Computed values

At the PBE0 level, B₃IO₉Sr₅ (No. 20) shows a formation energy per atom of -2.84 eV per atom.
According to rev-vdW-DF2, PbSnTe2 (R-3m) has a calculated bandgap of 0.39 eV.
According to HSE, In₂O₇V₂ (No. 8) has a calculated E_g^dir of 2.52 eV, a D_calc of 5.05 g/cm3 and an energy above the lowest-energy combination of other phases of 17 meV atom⁻¹.
At the r²SCAN level, Cu₃Ni₄O₁₂Zr (No. 204) shows a G of 91 GPa and a Young's modulus E of 243 GPa.